Ag2BaO4Sr (space group P4/mmm); r²SCAN; bulk modulus K 101 GPa